Simulation summary

Calculations on Ag3CrF7 (Cm) with r²SCAN yield a local magnetic moment on Cr of 2.15 Bohr magnetons.
With r²SCAN, we obtain for Cr2ZrTaO8 (Cmmm) a local magnetic moment on Cr of 2.15 Bohr magnetons.